Simulation summary

We ran r2SCAN+rVV10 on NiC3Bi in R-3m and found that its density ρ is 6.57 g/cm^3, its energy above the lowest-energy combination of other phases is 90 meV/atom, its cohesive energy per atom is 6.03 eV atom⁻¹ and its N(EF) is 0.34 per eV per atom.
We ran GGA-PBE on potassium barium vanadium selenide (KBaVSe4) in P21/m and found that its density ρ is 3.91 g/cm^3, its energy above the lowest-energy combination of other phases is -51 meV/atom and its cohesive energy per atom is 3.91 eV atom⁻¹.
We ran GGA-PBE on Li2InIO6 in R3 and found that its density ρ is 4.82 g/cm^3 and its cohesive energy per atom is 3.73 eV atom⁻¹.
When the Mg-Pt-Al compound MgPtAl in Fddd (NM calculation) is calculated with GGA-PBE, the density ρ is 7.70 g/cm^3, the cohesive energy per atom is 4.24 eV atom⁻¹ and the N(EF) is 0.37 per eV per atom.